Relaxed structures from a DFT study of B on Mg's site next to Ga on Mg's site in MgO (Fm-3m)

They can include metastable forms and reference structures, such as a clean host or a free molecule. Learned potentials proposed many of the starting structures, and made any amorphous part.

A periodic cell (BGaMg78O80, charge +2), relaxed in HSE06:
160
Lattice="4.2019 8.4039 -8.4039 8.4039 8.4039 4.2019 8.4039 -8.4039 4.2019" pbc="T T T"
O 6.301 6.283 -6.299
Mg 4.306 6.411 -6.318
Mg 6.328 8.429 -6.303
O 8.402 8.407 -6.298
O 10.42 12.604 -4.32
O 8.411 2.097 -4.202
Mg 10.514 2.116 -4.215
O 6.301 4.205 -4.225
Mg 8.428 4.203 -4.197
O 10.52 4.202 -4.213
Mg 12.603 4.205 -4.191
O 4.193 6.298 -4.212
Mg 6.323 6.316 -4.189
O 8.405 6.295 -4.209
Mg 10.51 6.299 -4.207
O 6.307 8.408 -4.211
Mg 8.415 8.388 -4.196
O 10.501 8.391 -4.219
Mg 12.595 8.399 -4.196
Mg 10.51 10.522 -4.152
O 12.588 10.537 -4.176
O 8.403 10.573 -4.203
O 12.588 14.693 -4.176
Mg 4.304 4.183 -4.102
O 8.448 -0.049 -2.106
O 12.584 0.003 -2.099
Mg 10.507 0.115 -2.101
O 2.106 2.142 -2.143
Mg 4.196 2.084 -2.1
O 6.304 2.099 -2.11
Mg 8.399 2.113 -2.104
O 10.506 2.124 -2.106
Mg 12.616 2.122 -2.1
O 14.709 2.1 -2.095
O 4.178 4.205 -2.106
Mg 6.324 4.201 -2.082
O 8.4 4.201 -2.107
Mg 10.505 4.211 -2.101
O 12.613 4.203 -2.092
Mg 14.704 4.203 -2.094
O 6.294 6.295 -2.106
Mg 8.403 6.301 -2.1
O 10.505 6.291 -2.105
Mg 12.607 6.298 -2.098
O 14.719 6.302 -2.088
O 8.387 8.393 -2.112
Mg 10.495 8.364 -2.111
O 12.619 8.38 -2.095
Mg 14.7 8.405 -2.095
O 16.807 8.402 -2.083
O 10.499 10.367 -2.107
Mg 8.454 10.522 -2.096
Mg 12.53 10.453 -2.094
O 14.665 10.545 -2.09
Mg 14.82 12.604 -2.099
O 16.795 4.203 -2.042
O 12.273 12.69 -2.031
B 11.031 13.142 -1.575
O 10.576 12.69 -0.333
Mg 10.51 10.452 -0.076
Mg 6.291 -2.1 -0.001
O 8.433 -2.116 -0.018
O 2.093 0.001 0.002
Mg 4.202 -0.003 -0.003
O 6.307 -0.007 -0.009
Mg 8.391 0.009 -0.002
O 10.508 0.004 -0.022
Mg 12.618 0.024 0.016
Mg 2.1 2.094 0.008
O 4.195 2.108 -0.001
Mg 6.301 2.091 -0.004
O 8.403 2.097 -0.011
Mg 10.499 2.123 0.012
O 12.604 2.11 0.001
Mg 14.7 2.099 0.01
Mg 4.205 4.201 0.003
O 6.288 4.199 -0.006
Mg 8.405 4.204 -0.003
O 10.497 4.203 0.003
Mg 12.582 4.204 0.001
O 14.765 4.203 -0.01
O 16.834 6.231 0.026
Mg 6.305 6.312 -0.003
O 8.398 6.299 -0.004
Mg 10.5 6.297 0.002
O 12.609 6.289 0.006
Mg 14.691 6.303 0.001
Mg 18.924 6.255 -0.048
Mg 8.405 8.4 -0.012
O 10.505 8.38 0.012
Mg 12.603 8.386 0.002
O 14.72 8.396 0.006
Mg 16.816 8.408 0.006
O 18.909 8.357 0.041
O 12.6 10.528 -0.007
Mg 14.713 10.49 -0.005
Mg 10.491 -1.992 0.106
Ga 16.862 4.19 0.055
O 16.689 4.2 2.016
O 4.226 -4.204 2.101
Mg 6.318 -4.203 2.088
O 8.452 -4.196 2.055
Mg 4.224 -2.094 2.101
O 6.314 -2.106 2.089
Mg 8.394 -2.103 2.107
O 10.51 -2.121 2.102
Mg 12.617 -2.085 2.12
Mg 6.307 0.005 2.104
O 8.415 -0.003 2.098
Mg 10.5 0.03 2.133
O 12.593 -0.001 2.101
Mg 14.713 0.011 2.104
Mg 4.212 2.095 2.094
O 6.3 2.091 2.089
Mg 8.389 2.101 2.101
O 10.493 2.107 2.111
Mg 12.598 2.101 2.111
O 14.694 2.093 2.098
Mg 6.301 4.188 2.06
O 8.394 4.204 2.098
Mg 10.49 4.203 2.108
O 12.591 4.2 2.104
Mg 14.663 4.188 2.098
O 6.3 6.311 2.088
Mg 8.404 6.306 2.083
O 10.496 6.296 2.111
Mg 12.596 6.304 2.103
O 14.692 6.306 2.1
Mg 16.761 6.254 2.115
O 8.404 8.409 2.1
Mg 10.502 8.402 2.092
O 12.599 8.407 2.099
Mg 14.702 8.396 2.1
Mg 10.504 -4.203 2.212
O 18.983 5.984 2.175
Mg 16.776 4.203 4.134
O 8.408 -6.299 4.196
O 10.512 -4.202 4.227
O 8.412 -2.109 4.199
Mg 10.502 -2.088 4.225
O 12.601 -2.106 4.208
O 10.5 0.008 4.212
Mg 12.605 0.009 4.208
O 14.706 0.007 4.201
Mg 10.484 2.113 4.219
O 12.594 2.107 4.214
Mg 14.707 2.099 4.191
O 16.833 2.134 4.184
Mg 8.337 4.204 4.168
O 10.457 4.208 4.25
Mg 12.611 4.2 4.2
O 14.707 4.203 4.195
Mg 10.508 6.3 4.19
O 12.598 6.299 4.207
Mg 12.606 -2.095 6.292
Mg 14.713 -0.001 6.295
Mg 12.62 2.094 6.303
O 14.72 2.097 6.302
Mg 16.82 2.109 6.281
Mg 16.807 0.012 8.386

A periodic cell (BGaMg78O80), relaxed in HSE06:
160
Lattice="4.2019 8.4039 -8.4039 8.4039 8.4039 4.2019 8.4039 -8.4039 4.2019" pbc="T T T"
Mg 6.253 8.412 -6.431
Mg 4.2 6.309 -6.318
O 6.312 6.305 -6.314
O 8.43 6.343 -4.254
O 6.336 8.406 -4.256
O 8.392 2.091 -4.189
Mg 10.495 2.088 -4.187
O 12.577 2.108 -4.196
Mg 4.203 4.203 -4.199
O 6.312 4.216 -4.212
Mg 8.395 4.179 -4.202
O 10.5 4.167 -4.175
O 4.205 6.316 -4.215
Mg 6.306 6.313 -4.234
O 12.612 6.309 -4.192
Mg 8.382 8.408 -4.159
O 8.425 10.468 -4.249
O 12.605 10.493 -4.201
Mg 10.509 10.58 -4.202
O 10.498 12.636 -4.181
O 12.577 14.701 -4.196
Mg 10.515 6.198 -4.146
O 10.556 8.385 -4.147
Mg 12.719 8.407 -4.089
O 8.351 0.001 -2.059
Mg 10.496 0.001 -2.095
O 12.574 0.002 -2.091
O 2.108 2.104 -2.103
O 6.295 2.117 -2.1
Mg 8.372 2.095 -2.093
O 10.48 2.089 -2.079
Mg 12.604 2.098 -2.113
O 14.71 2.11 -2.11
O 4.206 4.237 -2.124
Mg 6.29 4.218 -2.113
O 8.4 4.207 -2.105
Mg 10.5 4.177 -2.08
O 12.6 4.193 -2.097
Mg 14.704 4.207 -2.112
O 16.801 4.259 -2.08
O 6.317 6.323 -2.127
Mg 8.405 6.302 -2.094
O 10.502 6.293 -2.101
Mg 12.611 6.281 -2.084
O 14.705 6.312 -2.101
Mg 16.804 6.321 -2.09
Mg 6.307 8.407 -2.112
O 8.413 8.404 -2.12
Mg 10.509 8.404 -2.06
O 12.613 8.404 -2.09
Mg 14.731 8.407 -2.075
Mg 8.409 10.507 -2.101
O 10.501 10.508 -2.117
Mg 12.604 10.528 -2.093
O 14.704 10.501 -2.105
Mg 16.805 10.491 -2.093
Mg 10.5 12.622 -2.094
O 12.601 12.617 -2.102
Mg 14.702 12.603 -2.114
O 16.813 12.563 -2.08
Mg 4.198 2.038 -2.037
O 5.906 0.035 -0.148
O 10.492 -4.189 -0.003
Mg 6.25 -2.188 -0.016
O 8.353 -2.063 0.027
Mg 10.513 -2.103 -0.001
O 1.918 0.001 -0.04
Mg 8.45 0.004 -0.017
O 10.493 -0.001 0.018
Mg 12.618 0.002 -0.023
Mg 2.171 2.033 -0.007
O 8.356 2.065 0.023
Mg 10.506 2.103 0.007
O 12.606 2.091 -0.008
Mg 14.711 2.096 -0.032
Mg 6.244 2.2 -0.003
O 4.214 2.296 0.008
Mg 8.401 4.227 0.003
O 10.491 4.189 0.003
Mg 12.606 4.203 0.009
O 14.714 4.194 -0.004
Mg 16.801 4.225 -0.001
Mg 4.195 4.263 -0.015
O 6.325 4.262 -0.012
Mg 6.314 6.324 -0.005
O 8.412 6.313 -0.006
Mg 10.516 6.308 0.018
O 12.604 6.278 -0.02
Mg 14.689 6.301 0.005
O 16.796 6.317 0.016
Mg 18.899 6.314 0.012
Mg 8.414 8.405 0.01
O 10.484 8.404 -0.028
Mg 12.587 8.406 -0.03
O 14.714 8.407 -0.017
Mg 16.791 8.406 0.018
O 18.881 8.405 0.016
Mg 10.516 10.499 0.012
O 12.603 10.532 -0.026
Mg 14.687 10.512 0.002
B 5.276 0.018 1.072
O 4.055 0.035 1.701
O 12.569 8.405 1.921
Mg 4.189 -2.186 2.046
Mg 4.201 2.198 2.04
Mg 6.317 -4.271 2.113
O 8.426 -4.238 2.101
Mg 10.533 -4.23 2.11
Mg 8.462 -2.207 2.111
O 10.51 -2.097 2.097
Mg 12.618 -2.096 2.083
Mg 10.555 0 2.109
O 12.619 0.002 2.083
O 10.496 2.091 2.099
Mg 12.615 2.099 2.085
O 14.72 2.087 2.078
O 6.33 2.246 2.128
Mg 8.405 2.176 2.107
O 8.42 4.233 2.101
Mg 10.521 4.222 2.112
O 12.609 4.172 2.086
Mg 14.695 4.189 2.09
O 16.802 4.201 2.098
Mg 6.308 4.27 2.106
O 6.298 6.325 2.104
Mg 8.42 6.328 2.114
O 10.512 6.3 2.103
O 14.698 6.298 2.11
Mg 16.779 6.312 2.107
O 18.884 6.316 2.121
O 8.373 8.405 2.076
Mg 14.583 8.412 2.054
O 6.377 -2.228 2.174
O 8.461 -0.019 2.156
Mg 12.6 6.37 2.163
Mg 10.558 8.406 2.151
Ga 6.625 -0.141 2.422
Mg 8.425 -4.241 4.213
O 10.492 -4.175 4.201
Mg 10.518 -2.108 4.209
O 12.611 -2.076 4.193
O 10.53 0.001 4.21
Mg 12.62 0.002 4.203
O 14.708 0.002 4.185
Mg 10.512 2.111 4.202
O 12.611 2.083 4.194
Mg 14.719 2.084 4.197
O 16.815 2.093 4.193
Mg 8.417 4.236 4.206
O 10.494 4.181 4.203
Mg 12.6 4.15 4.19
O 14.731 4.156 4.201
Mg 16.809 4.175 4.2
O 12.632 6.127 4.224
Mg 10.571 6.375 4.194
O 12.609 0.003 6.305
Mg 14.704 0.001 6.301
O 14.704 2.083 6.306
Mg 16.827 2.075 6.316
Mg 16.766 0.001 8.383

A periodic cell (BGaMg78O80, charge +2), relaxed in DD-r2SCAN (33.3% exact exchange):
160
Lattice="4.1658 8.3316 -8.3316 8.3316 8.3316 4.1658 8.3316 -8.3316 4.1658" pbc="T T T"
Mg 4.267 6.354 -6.263
O 6.246 6.23 -6.244
O 8.329 8.335 -6.243
Mg 6.272 8.355 -6.248
O 10.329 12.496 -4.276
O 8.337 2.078 -4.165
Mg 10.421 2.096 -4.177
O 6.247 4.168 -4.187
Mg 8.354 4.167 -4.161
O 10.428 4.165 -4.176
Mg 12.493 4.168 -4.155
O 4.156 6.243 -4.176
O 8.332 6.242 -4.171
Mg 10.418 6.245 -4.17
Mg 6.268 6.262 -4.152
O 6.251 8.336 -4.173
Mg 8.342 8.319 -4.159
O 10.409 8.321 -4.181
Mg 12.486 8.327 -4.16
O 8.329 10.484 -4.167
Mg 12.429 12.498 -4.198
Mg 4.265 4.147 -4.067
Mg 10.419 10.431 -4.117
O 12.48 10.445 -4.141
O 12.479 14.567 -4.139
O 8.373 -0.048 -2.087
O 12.476 0.003 -2.08
Mg 10.416 0.109 -2.082
O 2.087 2.123 -2.124
Mg 4.16 2.067 -2.08
O 6.249 2.081 -2.091
Mg 8.327 2.094 -2.085
O 10.415 2.103 -2.086
Mg 12.506 2.103 -2.081
O 14.582 2.082 -2.077
O 4.142 4.169 -2.086
Mg 6.269 4.165 -2.064
O 8.327 4.165 -2.088
Mg 10.414 4.174 -2.082
O 12.504 4.167 -2.073
Mg 14.576 4.166 -2.077
O 6.239 6.242 -2.087
Mg 8.331 6.247 -2.082
O 10.413 6.237 -2.086
Mg 12.497 6.244 -2.079
O 14.591 6.247 -2.069
O 8.315 8.322 -2.093
Mg 10.404 8.294 -2.091
O 12.508 8.31 -2.076
Mg 14.572 8.333 -2.077
O 16.662 8.33 -2.065
O 10.408 10.285 -2.087
Mg 8.379 10.431 -2.077
Mg 12.423 10.365 -2.077
O 14.538 10.453 -2.071
Mg 14.687 12.496 -2.08
O 16.651 4.167 -2.02
O 12.172 12.579 -2.013
B 10.929 13.022 -1.566
O 10.483 12.579 -0.324
Mg 10.418 10.364 -0.072
Mg 6.236 -2.082 0
O 8.36 -2.097 -0.017
O 2.074 0.001 0.002
Mg 4.165 -0.003 -0.002
O 6.251 -0.006 -0.008
Mg 8.318 0.008 -0.001
O 10.417 0.003 -0.021
Mg 12.509 0.023 0.016
Mg 2.081 2.077 0.008
O 4.158 2.09 0
Mg 6.246 2.074 -0.003
O 8.33 2.079 -0.009
Mg 10.408 2.105 0.012
O 12.495 2.092 0.002
Mg 14.572 2.08 0.01
Mg 4.167 4.165 0.005
O 6.234 4.163 -0.005
Mg 8.332 4.167 -0.002
O 10.407 4.166 0.004
Mg 12.475 4.168 0.002
O 14.641 4.166 -0.008
O 8.325 6.246 -0.003
Mg 10.409 6.242 0.002
O 12.5 6.235 0.006
Mg 14.564 6.25 0.002
O 16.686 6.175 0.025
Mg 18.76 6.203 -0.045
Mg 6.25 6.257 -0.002
Mg 8.331 8.328 -0.011
O 10.414 8.309 0.011
Mg 12.493 8.315 0.002
O 14.592 8.324 0.006
Mg 16.669 8.333 0.006
O 18.745 8.285 0.04
O 12.491 10.438 -0.006
Mg 14.586 10.399 -0.003
Mg 10.4 -1.977 0.104
Ga 16.714 4.154 0.053
O 8.377 -4.16 2.038
Mg 6.247 4.153 2.044
O 16.551 4.164 1.999
O 4.187 -4.168 2.084
Mg 6.262 -4.167 2.072
Mg 4.186 -2.076 2.083
O 6.258 -2.087 2.073
Mg 8.321 -2.085 2.09
O 10.419 -2.102 2.084
Mg 12.508 -2.067 2.103
Mg 6.251 0.005 2.087
O 8.341 -0.003 2.08
Mg 10.409 0.028 2.114
O 12.485 -0.002 2.084
Mg 14.586 0.01 2.087
Mg 4.174 2.076 2.077
O 6.244 2.074 2.074
Mg 8.317 2.083 2.084
O 10.402 2.089 2.093
Mg 12.488 2.083 2.094
O 14.568 2.077 2.081
O 8.32 4.168 2.081
Mg 10.399 4.167 2.091
O 12.482 4.164 2.086
Mg 14.537 4.152 2.082
O 10.404 6.243 2.093
Mg 12.486 6.249 2.085
Mg 16.618 6.201 2.098
O 6.245 6.255 2.072
Mg 8.331 6.252 2.067
O 14.566 6.251 2.083
O 8.331 8.336 2.083
Mg 10.411 8.33 2.075
O 12.49 8.335 2.082
Mg 14.575 8.324 2.083
Mg 10.413 -4.167 2.188
O 18.817 5.937 2.155
O 16.686 2.114 4.15
Mg 16.631 4.166 4.099
O 8.335 -6.246 4.16
O 10.421 -4.166 4.19
O 8.338 -2.091 4.163
Mg 10.41 -2.071 4.189
O 12.492 -2.088 4.173
O 10.409 0.007 4.176
Mg 12.495 0.008 4.173
O 14.578 0.006 4.166
Mg 10.394 2.094 4.182
O 12.485 2.088 4.177
Mg 14.58 2.081 4.157
O 10.367 4.172 4.213
Mg 12.5 4.164 4.165
O 14.579 4.167 4.16
Mg 10.417 6.246 4.154
O 12.489 6.245 4.171
Mg 12.496 -2.076 6.239
Mg 14.585 -0.001 6.242
Mg 12.509 2.077 6.25
O 14.591 2.079 6.249
Mg 16.673 2.09 6.228
Mg 16.661 0.011 8.315

A periodic cell (BGaMg78O80), relaxed in DD-r2SCAN (33.3% exact exchange):
160
Lattice="4.1658 8.3316 -8.3316 8.3316 8.3316 4.1658 8.3316 -8.3316 4.1658" pbc="T T T"
Mg 6.198 8.34 -6.374
O 6.256 6.249 -6.258
Mg 4.163 6.253 -6.264
O 8.32 2.072 -4.154
Mg 10.405 2.067 -4.151
O 12.469 2.087 -4.159
Mg 8.323 4.142 -4.165
Mg 12.518 4.124 -4.154
Mg 4.166 4.165 -4.163
O 6.256 4.178 -4.177
O 4.167 6.259 -4.179
Mg 6.25 6.257 -4.196
O 8.358 6.285 -4.217
O 12.504 6.252 -4.155
O 6.278 8.332 -4.218
O 8.35 10.378 -4.21
O 12.495 10.4 -4.165
Mg 10.417 10.483 -4.171
O 12.469 14.573 -4.16
O 10.41 4.128 -4.138
Mg 10.425 6.137 -4.1
Mg 8.309 8.335 -4.131
O 10.465 8.305 -4.113
Mg 12.609 8.333 -4.054
O 10.407 12.524 -4.146
Mg 10.403 -0.001 -2.077
O 12.464 0 -2.073
O 2.088 2.084 -2.086
O 6.241 2.099 -2.085
Mg 8.3 2.076 -2.076
O 10.389 2.069 -2.061
Mg 12.494 2.078 -2.094
O 14.579 2.092 -2.09
Mg 10.409 4.138 -2.059
O 4.17 4.198 -2.105
Mg 6.235 4.179 -2.095
O 8.327 4.17 -2.087
O 12.491 4.156 -2.078
Mg 14.576 4.169 -2.093
O 16.655 4.221 -2.064
Mg 8.331 6.247 -2.076
O 10.412 6.236 -2.08
Mg 12.503 6.226 -2.065
O 6.262 6.266 -2.109
O 14.578 6.256 -2.082
Mg 16.659 6.265 -2.073
Mg 6.252 8.333 -2.094
O 8.34 8.329 -2.104
O 12.504 8.33 -2.072
Mg 14.603 8.333 -2.058
Mg 8.336 10.414 -2.085
O 10.41 10.414 -2.1
Mg 12.494 10.435 -2.075
O 14.577 10.41 -2.088
Mg 16.66 10.4 -2.075
Mg 10.41 12.51 -2.077
O 12.492 12.506 -2.085
Mg 14.574 12.493 -2.096
O 16.67 12.456 -2.063
O 8.28 0 -2.043
Mg 4.161 2.019 -2.02
Mg 10.417 8.329 -2.044
O 5.867 0.042 -0.148
O 10.401 -4.156 -0.003
Mg 6.198 -2.167 -0.02
Mg 10.422 -2.086 -0.002
O 8.281 -2.049 0.028
O 1.902 -0.001 -0.039
Mg 8.368 0.003 -0.016
O 10.4 -0.003 0.018
Mg 12.507 0 -0.022
Mg 2.151 2.014 -0.007
O 8.285 2.047 0.022
Mg 10.414 2.082 0.008
O 12.496 2.072 -0.007
Mg 14.582 2.077 -0.03
Mg 6.189 2.178 -0.005
O 4.176 2.272 0.007
Mg 4.159 4.224 -0.014
O 6.268 4.224 -0.013
Mg 8.328 4.188 0.004
O 10.401 4.151 0.004
Mg 12.496 4.165 0.01
O 14.586 4.157 -0.003
Mg 16.657 4.185 -0.002
O 12.495 6.224 -0.018
Mg 14.563 6.245 0.006
Mg 6.259 6.268 -0.005
O 8.338 6.257 -0.006
Mg 10.424 6.252 0.019
O 16.651 6.261 0.015
Mg 18.736 6.258 0.011
Mg 8.341 8.331 0.009
O 10.393 8.33 -0.027
Mg 12.479 8.332 -0.029
O 14.586 8.333 -0.017
Mg 16.645 8.332 0.017
O 18.718 8.331 0.015
Mg 20.786 8.33 -0.02
Mg 10.425 10.406 0.011
O 12.493 10.438 -0.025
Mg 14.56 10.42 0.002
B 5.236 0.019 1.069
O 4.018 0.042 1.698
O 12.461 8.331 1.908
Mg 4.147 -2.165 2.03
Mg 4.162 2.176 2.023
Mg 14.458 8.34 2.037
Mg 6.263 -4.236 2.096
O 8.354 -4.205 2.084
Mg 10.444 -4.198 2.092
Mg 8.399 -2.196 2.094
O 10.421 -2.082 2.08
Mg 12.509 -2.08 2.066
O 8.385 -0.027 2.138
Mg 10.462 -0.002 2.091
O 12.509 0 2.066
O 10.404 2.07 2.082
Mg 12.505 2.08 2.069
O 14.592 2.068 2.061
O 6.272 2.223 2.106
Mg 8.327 2.151 2.088
O 12.499 4.137 2.07
Mg 6.251 4.229 2.086
O 8.346 4.193 2.084
Mg 10.428 4.183 2.094
Mg 14.568 4.152 2.072
O 16.657 4.163 2.081
O 10.42 6.243 2.085
O 14.572 6.242 2.091
O 6.243 6.269 2.086
Mg 8.346 6.271 2.096
Mg 12.491 6.313 2.144
Mg 16.635 6.255 2.087
O 18.721 6.258 2.102
O 8.302 8.33 2.059
Mg 10.466 8.331 2.132
O 6.333 -2.209 2.167
Ga 6.571 -0.184 2.405
O 14.581 0.001 4.149
O 10.402 -4.141 4.165
Mg 10.429 -2.092 4.175
O 12.502 -2.06 4.157
O 10.439 -0.001 4.173
Mg 12.511 0.001 4.166
Mg 10.421 2.091 4.165
O 12.502 2.064 4.158
Mg 14.592 2.065 4.161
O 16.67 2.073 4.156
O 10.405 4.145 4.167
Mg 12.492 4.115 4.155
O 14.603 4.121 4.167
Mg 16.664 4.137 4.163
Mg 8.343 4.197 4.168
O 12.525 6.079 4.192
Mg 10.477 6.318 4.158
Mg 14.577 -0.001 6.247
O 12.5 0.001 6.251
O 14.577 2.063 6.252
Mg 16.682 2.054 6.261

A periodic cell (BGaMg78O80, charge +2), relaxed in r2SCAN:
160
Lattice="4.2038 8.4076 -8.4076 8.4076 8.4076 4.2038 8.4076 -8.4076 4.2038" pbc="T T T"
O 6.303 6.286 -6.301
Mg 4.306 6.412 -6.32
Mg 6.329 8.432 -6.305
O 8.405 8.411 -6.3
O 10.427 12.61 -4.318
O 8.414 2.098 -4.203
Mg 10.517 2.116 -4.215
O 6.303 4.206 -4.226
Mg 8.43 4.205 -4.199
O 10.523 4.204 -4.214
Mg 12.608 4.206 -4.193
O 4.194 6.301 -4.213
Mg 6.325 6.319 -4.19
O 8.407 6.298 -4.21
Mg 10.514 6.302 -4.208
O 6.309 8.412 -4.212
Mg 8.418 8.392 -4.197
O 10.505 8.396 -4.22
Mg 12.6 8.403 -4.198
Mg 10.514 10.527 -4.153
O 12.593 10.541 -4.178
O 8.406 10.575 -4.204
Mg 12.545 12.613 -4.235
O 12.593 14.7 -4.177
Mg 4.304 4.184 -4.104
O 8.45 -0.048 -2.106
O 12.589 0.003 -2.099
Mg 10.511 0.112 -2.101
O 2.106 2.142 -2.143
Mg 4.198 2.086 -2.1
O 6.306 2.1 -2.11
Mg 8.403 2.114 -2.104
O 10.51 2.123 -2.106
Mg 12.62 2.123 -2.1
O 14.715 2.101 -2.095
O 4.179 4.207 -2.106
Mg 6.326 4.203 -2.083
O 8.403 4.203 -2.107
Mg 10.509 4.213 -2.101
O 12.617 4.205 -2.092
Mg 14.71 4.204 -2.095
O 6.296 6.299 -2.106
Mg 8.406 6.304 -2.101
O 10.508 6.294 -2.105
Mg 12.611 6.301 -2.098
O 14.724 6.304 -2.088
O 8.391 8.397 -2.112
Mg 10.499 8.369 -2.11
O 12.623 8.385 -2.095
Mg 14.705 8.409 -2.096
O 16.814 8.406 -2.084
O 10.503 10.376 -2.106
Mg 8.456 10.527 -2.097
Mg 12.536 10.459 -2.095
O 14.671 10.549 -2.09
Mg 14.823 12.61 -2.099
O 16.803 4.205 -2.044
O 12.281 12.693 -2.033
B 11.03 13.142 -1.58
O 10.578 12.693 -0.329
Mg 10.513 10.459 -0.074
Mg 6.293 -2.101 0
O 8.436 -2.117 -0.017
O 2.093 0.001 0.002
Mg 4.203 -0.003 -0.002
O 6.309 -0.007 -0.008
Mg 8.394 0.008 -0.001
O 10.512 0.003 -0.021
Mg 12.623 0.023 0.016
Mg 2.1 2.095 0.009
O 4.196 2.108 0
Mg 6.303 2.092 -0.003
O 8.406 2.098 -0.009
Mg 10.503 2.124 0.012
O 12.609 2.111 0.002
Mg 14.705 2.099 0.011
Mg 4.205 4.203 0.003
O 6.29 4.201 -0.005
Mg 8.408 4.206 -0.002
O 10.501 4.204 0.004
Mg 12.587 4.206 0.002
O 14.768 4.204 -0.009
O 16.84 6.236 0.026
Mg 6.307 6.314 -0.002
O 8.401 6.302 -0.003
Mg 10.504 6.3 0.003
O 12.614 6.292 0.006
Mg 14.697 6.306 0.002
Mg 18.931 6.259 -0.045
Mg 8.407 8.404 -0.011
O 10.509 8.385 0.012
Mg 12.607 8.39 0.002
O 14.725 8.4 0.006
Mg 16.822 8.411 0.006
O 18.916 8.361 0.041
O 12.605 10.533 -0.006
Mg 14.719 10.494 -0.004
Mg 10.495 -1.995 0.105
Ga 16.869 4.191 0.056
O 16.699 4.202 2.021
O 4.226 -4.206 2.103
Mg 6.319 -4.205 2.09
O 8.454 -4.198 2.057
Mg 4.224 -2.095 2.102
O 6.316 -2.106 2.091
Mg 8.397 -2.104 2.109
O 10.514 -2.122 2.103
Mg 12.622 -2.086 2.122
Mg 6.308 0.005 2.106
O 8.418 -0.003 2.1
Mg 10.504 0.029 2.133
O 12.598 -0.002 2.103
Mg 14.719 0.01 2.106
Mg 4.212 2.095 2.096
O 6.301 2.093 2.092
Mg 8.392 2.102 2.103
O 10.497 2.108 2.112
Mg 12.602 2.102 2.113
O 14.7 2.095 2.1
Mg 6.303 4.191 2.062
O 8.397 4.206 2.1
Mg 10.493 4.205 2.11
O 12.596 4.202 2.106
Mg 14.669 4.19 2.1
O 6.302 6.313 2.091
Mg 8.407 6.309 2.086
O 10.499 6.299 2.113
Mg 12.6 6.306 2.104
O 14.699 6.308 2.102
Mg 16.77 6.258 2.117
O 8.407 8.412 2.102
Mg 10.505 8.406 2.093
O 12.604 8.411 2.101
Mg 14.708 8.4 2.102
Mg 10.508 -4.205 2.21
O 18.988 5.989 2.174
Mg 16.783 4.204 4.138
O 8.411 -6.302 4.199
O 10.516 -4.204 4.229
O 8.415 -2.11 4.201
Mg 10.506 -2.089 4.228
O 12.606 -2.107 4.21
O 10.504 0.007 4.214
Mg 12.609 0.008 4.211
O 14.712 0.007 4.204
Mg 10.488 2.113 4.221
O 12.599 2.107 4.216
Mg 14.713 2.1 4.194
O 16.839 2.134 4.187
Mg 12.615 4.202 4.203
O 14.712 4.205 4.198
Mg 10.512 6.303 4.193
O 12.603 6.302 4.209
O 10.461 4.21 4.251
Mg 12.61 -2.096 6.296
Mg 14.718 -0.001 6.299
Mg 12.624 2.095 6.307
O 14.725 2.098 6.306
Mg 16.825 2.109 6.285
Mg 16.813 0.011 8.39
